DFT results

formula, functional, remark, base-10 logarithm of the forward reaction rate constant in s⁻¹ at 200 °C, base-10 logarithm of the forward reaction rate constant in s⁻¹ at 300 °C, base-10 logarithm of the forward reaction rate constant in s⁻¹ at 400 °C, log10 of the backward rate constant in site⁻¹ s⁻¹ at 300 °C and unit coverages
surface reaction cyclo[CH(O)CHCHCHCHCH](ads) → cyclo[CCHCH(O)CHCHCH](ads) + H(ads) on Rh(211), harmonic transition-state theory on rev-vdW-DF2, this method missed its lab check on barriers, 5.4, 6.8, 7.7, 7.8